GGA-PBEsol predicts that a v_Mo^0 center (next to 5 Ge and 5 Si) in ordered W0.5Mo0.5Ge0.75Si1.25 in Pm (24-atom simulation cell, with respect to the elemental phases) has an E_form of 3.01 eV. GGA-PBEsol gives a N_i^0 center in PtCuAl3 in P3m1 (30-atom simulation cell, with respect to the elemental phases) an E_form of -0.16 eV. r²SCAN+rVV10 gives a F_i^0 center in ordered Rb0.5K0.5AlF4 in Cmmm (24-atom simulation cell, with respect to the elemental phases) (remark: doubtful: it includes the strain energy of another functional's geometry) an E_form of 0.85 eV. GGA-PBEsol gives a v_O^0 center (next to 2 Zr) in Ba2ZrSnO6 in P4/mmm (30-atom simulation cell, with respect to the elemental phases) an E_form of 6.54 eV. GGA-PBEsol predicts that a Cu_i^0 center in ordered In0.75Ga0.25As0.5Sb0.5 in Pm (32-atom simulation cell, with respect to the elemental phases) has an E_form of 0.47 eV. AM05 gives a v_Hg^0 center (site 4 of 4) in Hg2ZnTe3 in P1 (24-atom simulation cell, with respect to the elemental phases) (remark: doubtful: it includes the strain energy of another functional's geometry) an E_form of 1.62 eV. SevenNet-0+D3(BJ) (machine-learned potential) gives a v_Zr^0 center in HfZr2Se6 in P-3m1 (36-atom simulation cell, with respect to the elemental phases) an E_form of 6.31 eV. GGA-PBE gives a Si_C^0 center (site 2 of 2) in ordered Ge0.5Si0.5C in R3m (28-atom simulation cell, with respect to the elemental phases) an E_form of 1.17 eV. GGA-PBE gives a v_Zr^0 center in ZrGa3 in C2/m (32-atom host supercell, Zr-rich regime) an E_form of 2.43 eV. LDA gives an In_Al^0 center in InAl2Sb3 in I-4m2 (30-atom simulation cell, with respect to the elemental phases) (remark: doubtful: it includes the strain energy of another functional's geometry) an E_form of 0.05 eV. r²SCAN predicts that a Si_Ni^0 center in CoNi2Si6 in P-3m1 (36-atom simulation cell, with respect to the elemental phases) (remark: doubtful: it includes the strain energy of another functional's geometry) has an E_form of 3.63 eV. r²SCAN+rVV10 predicts that a v_Se^0 center (site 2 of 2) in γ-InSe in R3m (28-atom host supercell, In-rich regime) (remark: doubtful: it includes the strain energy of another functional's geometry) has an E_form of 1.27 eV.